compound  space group  theory  result
Mn2TlAsTe  I4mm  HSE06  theoretical smallest valence-to-conduction band separation at the same k-point 1.62 eV; theoretical density 6.22 g/cm³
CaCu2S2  No. 164  HSE06  theoretical smallest valence-to-conduction band separation at the same k-point 2.48 eV
magnesium hydroxide (Mg(OH)2)  No. 31  HSE06  theoretical smallest valence-to-conduction band separation at the same k-point 5.89 eV
LuOCl  P4/nmm  HSE06+D3  theoretical smallest valence-to-conduction band separation at the same k-point 6.66 eV; theoretical density 8.05 g/cm³; decomposition energy (negative if stable) 36 meV/atom
Cs3Au3P2  R-3m  HSE06  theoretical smallest valence-to-conduction band separation at the same k-point 1.91 eV
KAlSCl2  No. 46  HSE06  theoretical smallest valence-to-conduction band separation at the same k-point 4.92 eV
Cu5Fe3Cr2S10  P1  HSE06  theoretical smallest valence-to-conduction band separation at the same k-point 1.54 eV; theoretical density 4.19 g/cm³
RbBe2CN3  No. 63  HSE06  theoretical smallest valence-to-conduction band separation at the same k-point 2.44 eV